compound	space group	method	result
rhombohedral Cs2IBr	R-3m	r2SCAN	E_f -1.89 eV per atom
Fe3MoN4	Pm-3m	r2SCAN	calculated density 7.01 g/cm^3; E_compound − E_competing phases 188 meV atom⁻¹; energy of cohesion 4.93 eV per atom; Fermi-level density of states 0.43 per eV per atom